Calculated properties

| Compound | Space group | Case | Theory | Remark | Result |
|---|---|---|---|---|---|
| beta-Ga2O3 | - | Be-S pair (Be(Ga)–S(O)), charge 0, spin 1/2, on the Ga site with 4 O at a mean 1.84 Å and the O site with 3 Ga at a mean 1.91 Å, about Cs symmetry, nucleus: S with 1 Be at 2.17 Å and 2 Ga at 2.32 Å, part of the defect and with the most spin | PBEsol on HSE06 geometries | this charge is never the stable one | ³³S nuclear quadrupole coupling constant -28.7 MHz; atomic spin population (Voronoi partitioning) 0.604 electrons |
| alpha-quartz SiO2 | P3221, no. 154 | Al-S pair (Al(Si)–S(O)), charge +2, spin 1/2, about C1 symmetry, nucleus: S with 1 O at 1.58 Å and 1 Si at 2.35 Å, part of the defect and with the most spin | PBEsol on HSE06 geometries | the sign means little, as η is near 1 | ³³S nuclear quadrupole coupling constant -37.0 MHz |